{"compound": "gas-phase reaction SiH3(CH2tBu) → SiH2 + neopentane", "method": "ωB97M-V//PBE0-D3(BJ)", "remark": "this method missed its lab check", "HTS − H_reactants at 298 K, single step [kJ mol⁻¹]": 289.8, "one-step activation free energy at 298 K and 1 bar [kJ mol⁻¹]": 288, "one-step activation free energy at 500 K and 1 bar [kJ mol⁻¹]": 286, "one-step activation free energy at 700 K and 1 bar [kJ mol⁻¹]": 285}
{"compound": "vapor-phase ligand metathesis of MoF₅ with SiH₂Cl₂ giving MoClF₄ and SiH₂ClF", "method": "CCSD(T)//ωB97X-D3(BJ)", "remark": "not checked against measurements; its basis overbinds saddles with such heavy atoms, so the barrier is probably too low", "activation enthalpy at 298 K relative to the separated reactants on the doublet surface [kJ mol⁻¹]": 8.5}
{"compound": "gas-phase reaction WCl5 + cyclo[OSiH2OSiH2] → W(OSiH2OSiH2Cl)Cl4", "system": "second reactant: a molecular model of a siloxane ring of two Si; surface modeled: silica", "method": "PW6B95-D3(BJ)//ωB97X-D3(BJ)", "remark": "not checked against measurements; strong spin-orbit coupling is left out", "activation enthalpy at 298 K relative to the separated reactants on the doublet surface [kJ mol⁻¹]": -57.2}
{"compound": "the gas-phase reaction SiH2(NEt2)2 + NH3 → SiH(NH2)(NEt2)2 + H2", "method": "r2SCAN-D4//PBE0-D3(BJ)", "remark": "not checked against measurements; the barrier from the reactants' complex may be much higher", "one-step barrier height in enthalpy at 298 K with respect to the free reactants [kJ mol⁻¹]": 122.6}
{"compound": "gas-phase reaction Zr(MeCp)2Me(OMe) + H2O → Zr(MeCp)Me(OH)(OMe) + MeCpH", "method": "ωB97M(2)//PBE0-D3(BJ)", "remark": "not checked against measurements; the barrier from the reactants' complex may be much higher", "one-step barrier height in enthalpy at 298 K with respect to the free reactants [kJ mol⁻¹]": 94.8}
{"compound": "the gas-phase ligand exchange NbCl5 + SiH3N(CH3)2 → Nb(N(CH3)2)Cl4 + SiH3Cl", "method": "PBE0-D3(BJ)//ωB97X-D3(BJ)", "remark": "not checked against measurements", "activation enthalpy at 298 K relative to the separated reactants on the singlet surface [kJ mol⁻¹]": 14.0}
{"compound": "gas-phase reaction SrCp2 + NH3 → SrCp(NH2) + CpH", "method": "CCSD(T)//ωB97M-V", "remark": "not checked against measurements; the saddle lies below the separated products; the barrier from the reactants' complex may be much higher", "one-step barrier height in enthalpy at 298 K with respect to the free reactants [kJ mol⁻¹]": 90.0}
{"compound": "gas-phase reaction WO2I2 + NH3 → WO2I(NH2) + HI", "method": "ωB97M-V//PBE0-D3(BJ)", "remark": "not checked against measurements; the barrier from the reactants' complex may be much higher", "one-step barrier height in enthalpy at 298 K with respect to the free reactants [kJ mol⁻¹]": 71.1, "activation Gibbs energy ΔG‡ at 298 K and 1 bar for a single step, with separated reactants as the zero of energy [kJ mol⁻¹]": 114, "activation Gibbs energy ΔG‡ at 500 K and 1 bar for a single step, with separated reactants as the zero of energy [kJ mol⁻¹]": 144, "activation Gibbs energy ΔG‡ at 700 K and 1 bar for a single step, with separated reactants as the zero of energy [kJ mol⁻¹]": 174}